DFT results

[r2SCAN] In3Al2N5 in P21: formation energy from the elements = -0.70 eV atom⁻¹
[r2SCAN] Pt9Pd3Fe4 in #160: mean atomic volume = 14.6 A^3/atom